O vacancy close to the interface between SiO2 and 4H-SiC(11-20), distance to interface 1 = 3.1 Å, in a-SiO2, Si coordination number 2
functional: HSE06 hybrid DFT
remark: one site in one model; shallow levels aren't counted
charge state of lowest formation energy for EF from Ev to Ec of 4H-SiC: 0.00 e